Computed values

gaseous InFCl (name: chlorofluoroindium) was studied in ωB97M-V//ωB97X-D3(BJ), where its indium 5s content of the orbital vacated by vertical electron removal equals 49 %, its chlorine 3p content of the orbital vacated by vertical electron removal equals 21 %, its indium 5p content of the orbital vacated by vertical electron removal equals 14 %, its fluorine 2p content of the orbital vacated by vertical electron removal equals 10 %, its vacated-MO fraction outside the free atoms' occupied AO shells (vertical ionization) equals 6 % and its r_rms (ionized orbital, vertical ionization) equals 1.9 Å. Within ωB97M-V//ωB97X-D3(BJ), gaseous InMeCl (name: chloro(methyl)indium) is found to have an indium 5s content of the orbital vacated by vertical electron removal of 33 %, an indium 5p content of the orbital vacated by vertical electron removal of 25 %, a carbon 2p content of the orbital vacated by vertical electron removal of 20 %, a chlorine 3p content of the orbital vacated by vertical electron removal of 12 %, a vacated-MO fraction outside the free atoms' occupied AO shells (vertical ionization) of 7 % and a r_rms (ionized orbital, vertical ionization) of 2.0 Å.